DFT-LDA run on KNaTe in Pnma, (001) surface, 18.5 Å film (remark: doubtful: it includes the strain energy of another functional's geometry) finished: γ_surf = 0.35 J/m2
DFT (PBEsol) run on orthorhombic In₂GaSb₃(010) slab in Imm2, #44, 6.8 Å film finished: γ_surf = 0.50 J/m2